| crystal | symmetry | case | theory | remark | result |
|---|---|---|---|---|---|
| one Pb atom on a free-standing 1H-NbS₂ monolayer with a top-bottom S vacancy pair at the closest possible separation | - | - | rev-vdW-DF2 | the same calculation in r2SCAN+rVV10 missed its lab check; a lower state that displaces an atom of the sheet isn't counted | E_sheet + E_free atom − E_sheet+atom at the most stable site 4.04 eV; adsorption energy at the most stable site relative to bulk Pb, negative if more stable than the bulk -0.89 eV; most favourable site energy, adatom on the perfect sheet taken as zero 0.10 eV |
| Hf(NMe2)4 adsorbed on a free monolayer of MoSe2 | - | coverage 0.66 per nm², intact | r²SCAN+rVV10 | - | total Bader charge summed over the adsorbate atoms, net of nuclear charge 0.01 e; ΔE_vac on adsorption -0.19 eV |
| hydroxyl-covered (0001) plane of α-phase Al₂O₃ with 15.3 × 10¹⁴ bridging OH groups per cm² | - | ordered monolayer of the aminosilane C10H16F9NSi (O-H* + R-SiMe2(NMe2) → O-SiMe2R* + HNMe2, R = 1H,1H,2H,2H-perfluorohexyl), grafting density 3.41 molecules/nm², 2 per simulation cell | optB88-vdW on rev-vdW-DF2 geometries | not checked against measurements | ΔE_rxn per molecule (vs uncoated surface + gas, negative if favourable) 0.21 eV |
| H-terminated Si(110) (one H per surface Si atom) | - | reaction Si-H* + InMe3 → Si-InMe2* + CH4 (ligand exchange on a hydrogen-ended surface), cell area 1.25 nm² | r²SCAN+rVV10 | not checked against measurements | initial-state adsorption energy ΔE_ads (negative if energetically favourable) -0.45 eV; E(separated products) − E(separated reactants) -1.23 eV; ΔE (separated reactants → adsorbed products, before desorption) -1.34 eV; volatile by-product desorption energy 0.11 eV |
| InSb (F-43m) with Te on 6.25% of the Sb sites (9.0×10²⁰ cm⁻³) | - | periodic array of neutral dopants, at the undoped r2SCAN+rVV10 lattice, no spin-orbit coupling | r2SCAN meta-GGA | not checked against measurements | root-mean-square matrix element for electron scattering by dopants, multiplied by the cell volume, at wavevector transfer 0.96 Å⁻¹ and 0.72 eV from the band edge 39 eV Å³ |
| germanium (Ge) | Fd-3m | ordered alloy with arsenic at a site fraction x = 1/16 on the germanium sublattice, electrically neutral F-43m cell of Ge₁₅As, tensile test along [111], fully relaxed apart from the imposed strain | r2SCAN meta-GGA | - | strain energy at 15% tensile strain 145.5 meV per atom; strain energy at 17.5% tensile strain 188.4 meV per atom; strain energy at 20% tensile strain 231.7 meV per atom; strain energy at 22.5% tensile strain 270.8 meV per atom |
| aqueous conversion of [Ba(H2PO4)(H2O)7]⁺ (dodecahedral, singlet, ligand bound by 1 phosphoryl O, protonated at phosphoryl O ×2) to [Ba(H2PO4)(H2O)6]⁺ (square antiprismatic, singlet, ligand bound by 1 phosphoryl O and 1 phosphoryl OH, protonated at coordinated phosphoryl O and phosphoryl O) | - | balanced by liquid water; ligand, in any protonation state: phosphate | ωB97M-V/SMD//B3LYP-D4 with 12 explicit outer waters and a learned potential's vibrations | not checked against measurements; unsure by about 10 kJ/mol | Gibbs energy change under standard-state conditions at 25 °C 5.0 kJ mol⁻¹ |
| NH₂-treated Ga dangling bond (N3 back-bonded) near the Si₃N₄/Al₀.₂₅Ga₀.₇₅N interface on the polar faces | - | 0.6 Å deep in Al₀.₂₅Ga₀.₇₅N, measured from interface 1, its cation face (0001) adjoining Si₃N₄ | TASK | one site in one model; a metastable level in HSE06; the glass itself may hold the carrier; a lower structure may be missing; the passivant also bonds to other atoms; the carrier is trapped on other atoms nearby; its depth differs with its charge; the same calculation in HSE06 missed its lab check | +2/0 trap level above the Al₀.₂₅Ga₀.₇₅N valence band edge 0.14 eV; +1/0 trap level above the Al₀.₂₅Ga₀.₇₅N valence band edge 0.30 eV |
| 2H-tungsten(IV) selenide | - | molybdenum in an interstitial position | HSE06 hybrid DFT | a lower state may be missing; a charge may not be stable; this method missed its lab check | highest stable charge state 3 e; lower end of the stable charge-state range -1 e |
| trimolybdenum silicide (Mo₃Si) | Pm-3n | Re dissolved, element-rich limits at μ_i = μ_i(pure element) or where a vacancy formation energy reaches zero, other compounds neglected | r2SCAN meta-GGA | this method missed its lab check | Mo-rich equilibrium activation enthalpy of diffusion via V_Mo, with its most stable site as the zero of energy 5.17 eV; activation energy for Mo-vacancy-mediated diffusion at equilibrium under Si-rich conditions, referenced to the most stable site 4.73 eV |
| gas-phase dissociation Sb(SiMe3)Cl2 → Sb(SiMe3)Cl + Cl | - | - | PBE0-D3(BJ)//ωB97X-D3(BJ) | not checked against measurements | bond cleavage energy at 0 K 3.36 eV |
| molybdenum (Mo) | Im-3m | freestanding 2.9-nm-thick (110)-oriented thin film, 13 atomic layers thick, top surface covered by an ordered fluorine overlayer at 7.1 atoms nm⁻² | r2SCAN meta-GGA | - | F height above the topmost atom of the film 1.53 Å; shortest F–Mo adsorbate–substrate distance 2.10 Å |
| reaction Ru(cymene)(tmm)* → Ru(tmm)* + cymene* on Ru(0001) precovered with 7.5 O per nm² | - | 1.59 nm² cell, cymene: p-cymene, tmm: trimethylenemethane | harmonic transition-state theory on RPBE//rev-vdW-DF2 | the path may rise further; any barrier to entering the layer is left out; only an estimate, as no saddle converged; may be too fast, as any rise to the separated fragments isn't counted | log10 of the reactive uptake coefficient at 300 °C, excluding site blocking by the layer -27.0 |
| iridium monosilicide (IrSi) | Pnma | Au dissolved, element-rich limits at μ_i = μ_i(pure element) or where a vacancy formation energy reaches zero, other compounds neglected | RPBE on r²SCAN geometries | the same calculation in r2SCAN missed its lab check | activation energy for Si-vacancy-mediated diffusion at equilibrium under Ir-rich conditions, referenced to the most stable site 3.19 eV; Si-rich equilibrium activation enthalpy of diffusion via V_Si, with its most stable site as the zero of energy 7.17 eV |
| Re-doped 2H-MoTe₂ (P63/mmc) with 3.12% of Mo sites substituted (4.1×10²⁰ cm⁻³) | - | bulk layered, fixed cell of the undoped crystal (r2SCAN+rVV10), periodic neutral dopants, C2v site, SOC excluded | TASK on r²SCAN+rVV10 geometries | not checked against measurements; another form is close in energy, and other methods may prefer it; other states lie between the host-like edges | calculated minimum filled-to-empty band gap E_gap of the doped material across the Brillouin-zone sampling points 0.404 eV |
| molecular O₂ interstitial defect in amorphous InGaO (In/Ga = 1/2) | - | - | r2SCAN meta-GGA | a learned potential made the glass; not checked against measurements; it may sooner change its charge at most sites; a lower hop is often missed; one hop doesn't show how mobile it is; the sites that gave a value needn't be typical | spread (1σ) over sites adjacent to voids in the lowest barrier for an elementary O₂ diffusion step at charge 0 0.87 eV |